{"formula": "orthorhombic Ba₅Ga₂", "sg": "#72", "xc": "DFT-r2SCAN", "electric field gradient Vzz at Ga [×10²¹ V/m²]": 1.13, "EFG asymmetry parameter η at the Ga site": 0.37, "Ga quadrupolar coupling magnitude [MHz]": 4.69, "highest nuclear quadrupole resonance frequency of gallium [MHz]": 2.40}